DFT results

We ran revTPSS on Cl replacing S (ClS) (3-fold site) in Cr6LaS8 (R-3, rhombohedral) (1 in every 16 substituted) and found that its near-Fermi-level density of states (DOS, window half-width ≈ 0.4 eV) is 0.397 states/eV per atom.

When SnCu4Au4 (I4/m, tetragonal) is calculated with PET-OMAD-S (machine-learned potential) (remark: doubtful: it relaxed to a cell whose proportions differ from the given one's by over 8%), the enthalpy of formation is 0.00 eV per atom.